DFT results

We ran HSE06 hybrid DFT on a complex of one oxygen vacancy and 2 fluorine atoms near the interface of amorphous SiO2 with the β-Ga2O3(-201) substrate (β-Ga2O3, d = 1.0 Å from interface 1) (remark: one site in one model; this method missed its lab check) and found that its isotropic O-17 hyperfine coupling of the atom with the most spin (charge state +1) is -47.0 MHz.

When Zn_Hf near the a-HfO2/a-InGa3Zn2O8 interface (0.9 Å deep in the a-HfO2 layer measured from interface 2, bonded to 6 O) is calculated with HSE06 hybrid DFT (remark: one site in one model; this method missed its lab check), the isotropic O-17 hyperfine coupling of the atom with the most spin (charge state -1) is -48.8 MHz.

When Zn_Si near the a-SiO2/a-InGaZnO4 interface (5.3 Å deep in the a-SiO2 layer measured from interface 1, bonded to 4 O) is calculated with HSE06 hybrid DFT (remark: one site in one model; this method missed its lab check), the isotropic O-17 hyperfine coupling of the atom with the most spin (charge state -1) is -25.5 MHz.

We ran HSE06 hybrid DFT on O interstitial defect in the vicinity of the orthorhombic HfO2(100)/a-SiO2 interface (host a-SiO2, depth from interface 1: 4.8 Å, bonded neighbors: 2 Si at q = 0, 2 Si at q = -2) (remark: one site in one model; the defect moves or rebonds away from this site; its depth differs with its charge; this method missed its lab check) and found that its isotropic O-17 hyperfine coupling of the atom with the most spin (charge state -1) is -45.9 MHz.

When complex of one oxygen vacancy and 2 fluorine atoms near the a-ZrO2/a-Al2O3 interface (z = 0.1 Å into amorphous Al2O3, with z = 0 at interface 1) is calculated with HSE06 hybrid DFT (remark: one site in one model; its depth differs with its charge; this method missed its lab check), the isotropic O-17 hyperfine coupling of the atom with the most spin (charge state +1) is -73.8 MHz.

We ran HSE06 hybrid DFT on In_Hf near the a-HfO2/a-In3GaZn2O8 interface (1.2 Å deep in the a-HfO2 layer measured from interface 2, bonded to 6 O) (remark: one site in one model; this method missed its lab check) and found that its isotropic O-17 hyperfine coupling of the atom with the most spin (charge state 0) is -59.3 MHz.

We ran HSE06 hybrid DFT on interstitial O near the amorphous Al2O3/β-Ga2O3(-201) interface (4.2 Å into the β-Ga2O3 from interface 1, bonded to 2 O at charge +2, bonded to 3 Ga at charge -2) (remark: one site in one model; this method missed its lab check) and found that its isotropic O-17 hyperfine coupling of the atom with the most spin (charge state -1) is -45.1 MHz.

When O_i near the SiO2/4H-SiC interface on the polar c-plane faces (SiO2/4H-SiC(000-1) C-face interface 2, 5.0 Å into the amorphous SiO2, neighbours 2 Si at q = 0 and 2 Si at q = -2) is calculated with HSE06 hybrid DFT (remark: one site in one model; its depth differs with its charge; this method missed its lab check), the isotropic O-17 hyperfine coupling of the atom with the most spin (charge state -1) is -41.9 MHz.